{"formula": "CsTe4", "sg": "Pbcm, #57", "xc": "HSE06", "calculated E_g [eV]": 1.03}
{"formula": "Zn4Si2O7(OH)2", "sg": "Cm, #8", "xc": "HSE06", "calculated E_g [eV]": 5.13}